Computed values

hexagonal Pt13Ag3 intermetallic in #187, Ni-on-Pt substitution (next to 2 Ag and 10 Pt), on 1 of 26 sublattice sites | HSE06 | density of states within about 0.4 eV of the Fermi energy: 0.687 states/eV per atom | spin polarization ratio near the Fermi energy: -0.90 % | largest local spin magnetic moment μ_spin: 1.133 μB
tetragonal Rh3CoGa4 intermetallic in #123, neutral Rh-site vacancy (14-fold site), 32 atoms/cell | PBEsol | density of states within about 0.4 eV of the Fermi energy: 0.426 states/eV per atom | spin polarization ratio near the Fermi energy: 2.10 % | largest local spin magnetic moment μ_spin: 0.489 μB
phi-Mn3Al10, Ag-on-Mn substitution, on 1 of 6 sublattice sites | PBEsol | density of states within about 0.4 eV of the Fermi energy: 0.484 states/eV per atom | spin polarization ratio near the Fermi energy: -2.30 % | net spin magnetic moment per cell: 4.452 μB | largest local spin magnetic moment μ_spin: 1.068 μB
tetragonal CrPd8 intermetallic in #139 | AM05 | density of states within about 0.4 eV of the Fermi energy: 1.377 states/eV per atom | spin polarization ratio near the Fermi energy: 34.22 % | largest local spin magnetic moment μ_spin: 2.734 μB
hexagonal Ti4SiN3 in #194, Sn-on-Si substitution, 16.7% Sn doping | SOGGA | density of states within about 0.4 eV of the Fermi energy: 0.451 states/eV per atom
tetragonal magnesium lanthanum iridium germanide (MgLa2Ir3Ge4) in #115, Cd-on-Mg substitution, on 1 of 4 sublattice sites | r2SCAN | density of states within about 0.4 eV of the Fermi energy: 0.553 states/eV per atom
Ta2W2MoSi10 in Fmm2 | PBEsol | density of states within about 0.4 eV of the Fermi energy: 0.222 states/eV per atom
trigonal barium lanthanum palladium arsenide (BaLaPd2As2) in #164, neutral La-site vacancy, 24 atoms/cell | BEEF-vdW | density of states within about 0.4 eV of the Fermi energy: 0.713 states/eV per atom
L12 TaCo3 in #221, Be-on-Co substitution, on 1 of 24 sublattice sites | r2SCAN | density of states within about 0.4 eV of the Fermi energy: 0.778 states/eV per atom
monoclinic AgAu3Sn intermetallic in #15, neutral antisite Au on the Sn sublattice, 30 atoms/cell | HSE06 | density of states within about 0.4 eV of the Fermi energy: 0.245 states/eV per atom
tetragonal chromium boride (Cr2B) in #140, Te-on-B substitution, on 1 of 8 sublattice sites | HISS | density of states within about 0.4 eV of the Fermi energy: 0.390 states/eV per atom
tetragonal CaIr2Sn2 intermetallic in #129, neutral antisite Sn on the Ir sublattice (5-fold site), 30 atoms/cell | PBEsol | density of states within about 0.4 eV of the Fermi energy: 0.402 states/eV per atom